crystal & symmetry & system & method & remark & result \\
\hline
6-atom aluminum nucleus on α-cristobalite SiO2(101) bearing 4.9 single (non-geminal) silanols per nm² & - & lowest form found, unreacted with the surface & HSE06+D3(BJ)//r2SCAN+rVV10 & the same calculation in r2SCAN+rVV10 missed its lab check; may include a change of the surface itself; rests on an intact structure that is metastable against reacting with the surface & −E_form per atom of the adsorbed cluster, relative to isolated adatoms (positive = stable) 1.41 eV; per-atom atomization energy of the supported cluster, to free atoms and the bare surface 2.24 eV; fragmentation energy into adsorbed clusters of 4 and 2 atoms 3.26 eV \\
P42/mnm SnO2 with [Cl_O] = 1.7×10²¹ cm⁻³ (3.12% of O sites) & - & periodic array of neutral dopants, at the undoped r2SCAN lattice, site symmetry mm2, no spin-orbit coupling & HSE06 on r2SCAN geometries & not checked against measurements; another form is close in energy, and other methods may prefer it & E_F − E_C (rigid-band approximation, undoped host at the same electron concentration) 1.620 eV; D(E_F) for rigid bands of the pure host at matched electron density 2.1e+21 per eV per cm³ \\
interstitial Y in amorphous SiO2 & - & charge 0, mean over cells' lowest sites & r2SCAN & this method missed its lab check; a learned potential made the glass & shortest interatomic distance from Y 2.05 angstrom \\
Mo(NH2)(CO)2* dissociation to Mo(NH2)(CO)* + CO* on β-Mo2N(001) (Mo/N termination) & - & - & harmonic transition-state theory on optB88-vdW//rev-vdW-DF2 & the same calculation in rev-vdW-DF2 missed its lab check on barriers & log10 of the reverse rate constant in s⁻¹ at 300 °C, per site at unit coverages 7.8 \\
HCN/γ-TiAl(110) (Al-terminated) & - & - & rev-vdW-DF2 & - & minimum adsorbate–surface C–Al distance 2.00 angstrom; minimum adsorbate–surface C–Ti distance 2.36 angstrom; minimum adsorbate–surface N–Al distance 1.99 angstrom; minimum adsorbate–surface N–Ti distance 2.00 angstrom; internal C-H bond length of the adsorbate 1.10 angstrom; internal C-N bond length of the adsorbate 1.41 angstrom \\
clean InN (10-10) & - & reaction Zn (adatom) + In (top layer) → Zn (top layer) + In (adatom) (incorporation of an adatom), 1.61 nm² cell & RPBE//r2SCAN+rVV10 & not checked against measurements & incorporation energy, with negative values meaning that incorporation is favored -0.81 eV \\
wurtzite ZnO with Mg on 50% of the cation sites & - & (0001) film at -2% biaxial strain, one quasi-random Zn24Mg24O48 cell & r2SCAN+rVV10 & - & mass density ρ 4.394 g/cm^3; effective polar phonon frequency normal to the c axis 476 cm⁻¹; effective polar phonon frequency along c 450 cm⁻¹ \\
AlF_ads on ruthenium (0001) & - & - & detailed balance with unit sticking on r2SCAN+rVV10//rev-vdW-DF2 & the same calculation in rev-vdW-DF2 missed its lab check on binding energies & log10 k_des(200 °C) in s⁻¹ -20.1; log10 k_des(300 °C) in s⁻¹ -13.9; log10 k_des(400 °C) in s⁻¹ -9.6 \\
monoclinic HfO2 & P2_1/c, #14 & N-N pair (N_O–N_O), charge -1, spin 1/2, on the O site with 4 Hf at a mean 2.20 Å and the O site with 4 Hf at a mean 2.20 Å, about Ci symmetry, nucleus: N with 4 Hf at 2.11 to 2.25 Å, part of the defect and with the most spin, mean of 2 alike & HSE06 & this charge is never the stable one & ¹⁴N principal hyperfine coupling constant (smallest in magnitude) -1.45 MHz; ¹⁴N principal hyperfine coupling constant (middle by magnitude) -1.77 MHz; principal ¹⁴N hyperfine coupling constant of largest magnitude 60.2 MHz; core spin-polarisation contribution to the ¹⁴N Fermi contact term -20.9 MHz \\
exchange reaction CrO2Cl2(g) + BH3(g) → CrH(O)2Cl(g) + BH2Cl(g) & - & - & PW6B95-D3(BJ)//ωB97X-D3(BJ) & not checked against measurements & enthalpy of the singlet transition state for step 1 of 2 relative to the separated reactants at 298 K -17.6 kJ/mol \\
BCl3 adsorbate on a clean InP(110) substrate & - & coverage 0.68 per nm², intact & r2SCAN+rVV10 & - & adsorbate charge state from Bader charge analysis (net charge, electron gain negative) -0.44 e; VL shift upon adsorption 0.38 eV \\
atomic B adsorbed on Ir(211) precovered with 14.6 F per nm² & - & 1.09 nm² cell & rev-vdW-DF2 & this method missed its lab check on clean surfaces; the layer rearranges into a higher form than its reference, and a lower one may exist; an adsorbed state may be short-lived; the layer has a lower arrangement that the search missed & formation energy with BH3(g) and H2(g) as reference states -0.11 eV; adsorption energy penalty vs. the clean surface (positive = weaker binding) 2.11 eV \\
manganese–tin neutral-atom pair in isolation & - & lowest electronic state found, relative to the separate atoms & scalar-relativistic CCSD(T) & not checked against measurements & energy relative to the separated atoms at R = 0.8 Å 377.9 eV; energy relative to the separated atoms at R = 1 Å 162.3 eV; energy relative to the separated atoms at R = 1.1 Å 107.7 eV; energy relative to the separated atoms at R = 1.3 Å 46.97 eV; energy relative to the separated atoms at R = 1.4 Å 31.17 eV; energy relative to the separated atoms at R = 1.5 Å 20.45 eV \\
SiO2 on 3C-SiC(001) & - & mean line of the regular Si atoms inside the 3C-SiC in a stack & PBEsol on HSE06 geometries & one small model of the interface; the frozen core made Si's shifts 12% too large in test molecules & standard deviation of the initial-state Si 2p core-level shift across atoms 0.05 eV \\
a Si dangling bond (backed by two O and one Si) near the interface of SiO2 on Si(001) (model 2) & - & 0.9 Å into the amorphous SiO2 from interface 1, total charge 0, reaction: Si-H → bare Si + H in a nearby bond & RPBE + transition-state theory with a kT/h prefactor & one path at one site in one model; more than one step, with one saddle converged; the same calculation in HSE06 missed its lab check & log10 of the ZPE-corrected forward rate constant in s⁻¹ at 125 °C -22.7; log10 of the ZPE-corrected forward rate constant in s⁻¹ at 400 °C -7.9; log10 of the ZPE-corrected reverse rate constant in s⁻¹ at 125 °C 9.1; log10 of the ZPE-corrected reverse rate constant in s⁻¹ at 400 °C 10.9 \\
aqueous cleavage of the Ge-Ge bond of GeH2(GeH3)-GeH3 (a cluster model of germanium) by HO2⁻ (keeping its O-O bond) & - & 3 further explicit waters, etchant at 1 mol/L, direct path with no adduct & ωB97M-V/C-PCM//B3LYP-D4 & this method missed its lab check; no saddle was found, so a constrained structure stands in for it; a structure keeps a stray imaginary mode & free energy of activation for step 1 (Ge-Ge bond rupture with Ge-O bond formation) relative to the separate reactants at 25 °C 93.7 kJ/mol \\
thermal ALD of Rh on Rh(111) using Rh(CH2CHCH2)(CO)2 and O3 & - & doses: 10 Pa for 2 s then 100 Pa for 10 s, with 5 s purges & a mean-field microkinetic model on RPBE//rev-vdW-DF2 (worse than guessing on published processes) & this model missed its lab check; depends on steps whose barriers are unknown; the model has no sink for the precursor's carbon, so any that stays limits growth; unlimited, CVD-like growth from an endless supply of gas, with solid C favoured & net GPC (Rh, 300 °C) 67 atoms/nm²; net GPC (Rh, 400 °C) 370 atoms/nm² \\
Si-doped t-ZrO2 (P42/nmc, 18.8% Si on cation sites) & - & stress-free, one quasi-random Zr26Si6O64 cell & HSE06 & not checked against measurements; the tetragonal cell is distorted, and is tetragonal only on average & average ion-clamped dielectric constant ε_∞ 4.40 \\
low-density amorphous InGaZnO4 (5.24 g/cm³) & - & Zn atom (bonded to 4 O; 2.14 Å from the defect) at an O vacancy (charge 0; the missing O was bonded to 2 In and 2 Zn; nearest metals In at 1.7 Å, Zn at 1.9 Å, In at 2.1 Å, Zn at 2.1 Å and Ga at 3.4 Å) & r2SCAN & not checked against measurements; a learned potential made the glass; with the core hole its sign may differ & Zn 1s binding energy shift without final-state effects, relative to the Zn average in the defect-free film 0.34 eV; initial-state ΔBE(Zn 1s) vs. the same atom without the defect 0.41 eV \\
Si-N bond scission by aqueous H3PO4 in Si(NH2)3-NHSiH3 (a model cluster for Si3N4) & - & 3 further explicit waters, etchant at 1 mol/L, associative path & PBE0-D3(BJ)/SMD//B3LYP-D4 & this method missed its lab check; probably overstates the barrier, as another protonated group would leave first; ωB97M-V's Si-N barriers are far below those from measured etch rates & ΔG‡ at 25 °C (maximum rise in G from the reactants or any prior minimum) 45.7 kJ/mol; log10 of the reaction rate per bond in 1/s from the Eyring equation at 25 °C with 1 M etchant 4.8 \\
aluminum–selenium neutral-atom pair in isolation & - & lowest electronic state found, the interaction energy over the bare nuclei's repulsion & scalar-relativistic r2SCAN & not checked against measurements & screening function at an interatomic distance of 0.5 Å 0.0707; screening function at an interatomic distance of 0.7 Å 0.0330; screening function at an interatomic distance of 0.8 Å 0.0227; screening function at an interatomic distance of 0.9 Å 0.0161; screening function at an interatomic distance of 1 Å 0.0117; screening function at an interatomic distance of 1.1 Å 0.00862 \\
hafnon (HfSiO4) & - & Ti incorporated on the Si sublattice (Ti_Si) & HSE06 & a charge may not be stable; the carriers may be the host's own; this method missed its lab check & most positive thermodynamically stable charge state 2 e; q_min (lowest stable charge state) -2 e \\
gas-phase dissociation InMe2(OH)⁺ → InMe(OH) + CH3⁺ & - & - & ωB97M-V//ωB97X-D3(BJ) & not checked against measurements & dissociation energy at 0 K 3.74 eV \\
polar orthorhombic (Pca21) Hf0.5Zr0.5O2 with Al on 6.25% of the cation sites and compensating vacancies on 1.56% of the O sites & - & stress-free, one quasi-random Hf15Zr15Al2O63 cell, uniform polarization reversal through the tetragonal structure & PBEsol & not checked against measurements; the tetragonal structure is distorted & ferroelectric switching energy barrier 45.9 meV per formula unit; energy offset of the reversed-polarization state from the starting state, without dopant migration 33.6 meV per formula unit; ½ΔP on switching, c-axis component 44.4 μC/cm² \\